Simulation summary

According to PBEsol, quasi-harmonic to first order, SrIr3B2 (P6/mmm) has an orientationally averaged linear TEC α at room temperature (GGA-PBEsol) of 7.4 10⁻⁶/K, a linear thermal expansivity α averaged from 300 K to 1000 K using the PBEsol functional of 8.3 10⁻⁶/K, a mode-averaged Grüneisen parameter at room temperature calculated with the PBEsol functional of 1.98 and a PBEsol thermal pressure coefficient at room temperature of 5.15 MPa/K.